| Formula | Symmetry | Theory | Result |
|---|---|---|---|
| Sn<sub>3</sub>InSr<sub>3</sub> | C2/m | r2SCAN meta-GGA | nearest neighbours (Sn–Sn) 2.96 Å; nearest neighbours (In–Sn) 2.97 Å; nearest neighbours (Sr–Sn) 3.34 Å; nearest neighbours (Sr–In) 3.48 Å |
| Zn<sub>2</sub>AuLa<sub>5</sub> | I4/mcm | r2SCAN meta-GGA | nearest neighbours (Zn–Zn) 2.50 Å; nearest neighbours (La–Zn) 3.07 Å; nearest neighbours (La–Au) 3.25 Å |
| GaMnV<sub>6</sub> | Pm-3 | r2SCAN meta-GGA | nearest neighbours (V–V) 2.30 Å; nearest neighbours (V–Mn) 2.63 Å; nearest neighbours (V–Ga) 2.66 Å |
| YInAs<sub>2</sub>O<sub>8</sub> | I-4m2 | r2SCAN meta-GGA | nearest neighbours (As–O) 1.69 Å; nearest neighbours (In–O) 2.25 Å; nearest neighbours (Y–O) 2.27 Å |
| sodium persulphate | P-1 | r2SCAN meta-GGA | nearest neighbours (S–O) 1.45 Å; nearest neighbours (O–O) 1.48 Å; nearest neighbours (Na–O) 2.35 Å |
| C<sub>15</sub>H<sub>14</sub>BrN<sub>2</sub>O<sub>3</sub>V | Pc | r2SCAN+rVV10 | nearest neighbours (N–H) 1.04 Å; nearest neighbours (H–C) 1.08 Å; nearest neighbours (N–C) 1.29 Å; nearest neighbours (C–O) 1.31 Å; nearest neighbours (C–C) 1.38 Å; nearest neighbours (V–O) 1.62 Å |
| Pa<sub>2</sub>H<sub>4</sub>Te<sub>3</sub> | C2/m | r2SCAN meta-GGA | nearest neighbours (Pa–H) 2.14 Å; nearest neighbours (H–H) 2.18 Å; nearest neighbours (H–Te) 2.76 Å |
| Ga<sub>2</sub>Pd<sub>2</sub>La | P4/nmm | r2SCAN meta-GGA | nearest neighbours (Pd–Ga) 2.50 Å; nearest neighbours (La–Ga) 3.33 Å |
| Nd<sub>2</sub>NCl<sub>2</sub>F | Ibam | r2SCAN meta-GGA | nearest neighbours (Nd–N) 2.29 Å; nearest neighbours (Nd–F) 2.53 Å; nearest neighbours (Nd–Cl) 3.04 Å |
| Hf<sub>4</sub>Ge<sub>2</sub>CN | P-3m1 | r2SCAN meta-GGA | nearest neighbours (Hf–N) 2.25 Å; nearest neighbours (Hf–C) 2.27 Å; nearest neighbours (Hf–Ge) 2.82 Å |
| LaCoAl3 | Pnma | r2SCAN meta-GGA | nearest neighbours (Co–Al) 2.36 Å; nearest neighbours (La–Co) 3.11 Å |
| SnGa<sub>3</sub>Ag<sub>4</sub>Ba<sub>2</sub> | P-4m2 | r2SCAN meta-GGA | nearest neighbours (Ag–Ga) 2.66 Å; nearest neighbours (Ag–Sn) 2.82 Å; nearest neighbours (Ba–Ag) 3.56 Å |
| Sc<sub>7</sub>MnBr<sub>12</sub> | R-3 | r2SCAN+rVV10 | nearest neighbours (Mn–Sc) 2.41 Å; nearest neighbours (Sc–Br) 2.68 Å |
| SrMg2CuAu4 | R-3m | r2SCAN meta-GGA | nearest neighbours (Cu–Au) 2.62 Å; nearest neighbours (Mg–Au) 2.72 Å; nearest neighbours (Sr–Au) 3.28 Å |
| Mo<sub>3</sub>W<sub>2</sub>Nb<sub>4</sub> | P-3m1 | r2SCAN meta-GGA | nearest neighbours (W–Mo) 2.70 Å; nearest neighbours (Nb–W) 2.76 Å; nearest neighbours (Nb–Mo) 2.77 Å |
| MnRh4Ge2 | R-3m | r2SCAN meta-GGA | nearest neighbours (Rh–Ge) 2.47 Å; nearest neighbours (Mn–Rh) 2.55 Å |
| La6Sb2TeSe3 | C2/m | r2SCAN+rVV10 | nearest neighbours (La–Se) 3.05 Å; nearest neighbours (La–Sb) 3.19 Å; nearest neighbours (La–Te) 3.24 Å |
| Sc6Mg2CN | Fm-3m | r2SCAN meta-GGA | nearest neighbours (Sc–N) 2.27 Å; nearest neighbours (Sc–C) 2.29 Å; nearest neighbours (Sc–Mg) 3.23 Å |
| CuPd<sub>2</sub>Ba<sub>4</sub> | Cm | r2SCAN meta-GGA | nearest neighbours (Pd–Cu) 2.74 Å; nearest neighbours (Pd–Pd) 3.10 Å; nearest neighbours (Ba–Cu) 3.18 Å; nearest neighbours (Ba–Pd) 3.20 Å |
| Pd<sub>4</sub>SrBa<sub>5</sub> | C2/m | r2SCAN meta-GGA | nearest neighbours (Ba–Pd) 3.08 Å; nearest neighbours (Sr–Pd) 3.22 Å |
| PuLiRb<sub>2</sub>I<sub>5</sub> | Cmc2<sub>1</sub> | r2SCAN+U | nearest neighbours (Li–I) 2.69 Å; nearest neighbours (Pu–I) 3.21 Å; nearest neighbours (Rb–I) 3.62 Å |
| InFe<sub>2</sub>Th<sub>2</sub> | Cmmm | r2SCAN meta-GGA | nearest neighbours (Fe–Fe) 2.43 Å; nearest neighbours (Fe–In) 2.93 Å; nearest neighbours (Th–Fe) 2.98 Å |
| PtY<sub>2</sub>Ca | Cmcm | r2SCAN meta-GGA | nearest neighbours (Y–Pt) 2.89 Å; nearest neighbours (Ca–Pt) 3.12 Å |
| Pu<sub>3</sub>Rb<sub>4</sub>SbTe<sub>8</sub> | R-3m | r2SCAN+rVV10 | nearest neighbours (Sb–Te) 3.11 Å; nearest neighbours (Pu–Te) 3.16 Å; nearest neighbours (Rb–Te) 3.62 Å |
| LiPdF6 | R-3 | r2SCAN meta-GGA | nearest neighbours (Pd–F) 1.88 Å; nearest neighbours (Li–F) 2.00 Å |
| PtLa<sub>2</sub>Si | P2<sub>1</sub>/m | r2SCAN meta-GGA | nearest neighbours (Pt–Si) 2.67 Å; nearest neighbours (La–Pt) 3.11 Å; nearest neighbours (La–Si) 3.12 Å |
| CaTe<sub>2</sub> | Pa-3 | r2SCAN+rVV10 | nearest neighbours (Te–Te) 2.77 Å; nearest neighbours (Ca–Te) 3.17 Å |
| Co<sub>7</sub>La<sub>2</sub> | P6<sub>3</sub>/mmc | r2SCAN meta-GGA | nearest neighbours (Co–Co) 2.36 Å; nearest neighbours (La–Co) 2.98 Å |
| RuNiHfSc | F-43m | r2SCAN meta-GGA | nearest neighbours (Hf–Ni) 2.76 Å; nearest neighbours (Sc–Ni) 2.76 Å; nearest neighbours (Sc–Ru) 2.76 Å |
| IrTiBa | P4/nmm | r2SCAN meta-GGA | nearest neighbours (Ti–Ir) 2.52 Å; nearest neighbours (Ba–Ir) 3.46 Å |
| Pd<sub>3</sub>Ca<sub>4</sub> | R-3m | r2SCAN meta-GGA | nearest neighbours (Ca–Pd) 2.99 Å |
| Pt<sub>3</sub>RhGe<sub>2</sub> | Pmc2<sub>1</sub> | r2SCAN meta-GGA | nearest neighbours (Pt–Ge) 2.43 Å; nearest neighbours (Rh–Ge) 2.48 Å |